{"compound": "CaSrSeTe", "space_group": "R3m", "method": "GGA-PBEsol", "remark": "without LO-TO splitting", "maximum zone-center phonon frequency (no LO-TO splitting) [1/cm]": 207}
{"compound": "Na5CuSbAs", "space_group": "R3m", "method": "PET-MAD-S 1.6 (machine-learned potential)", "bulk elastic modulus [GPa]": 25}
{"compound": "α-Ga2O3", "space_group": "R-3c", "system": "under uniaxial strain of +1.5% in the [1-100] direction", "method": "r²SCAN", "strain energy [meV atom⁻¹]": 1.974, "uniaxial tensile stress (negative in compression) [GPa]": 4.329}
{"compound": "Rb2CsKAg4S4", "space_group": "C2/m", "system": "+1% biaxial strain in the (100) plane", "method": "TASK", "computed Eg (direct) [eV]": 1.667}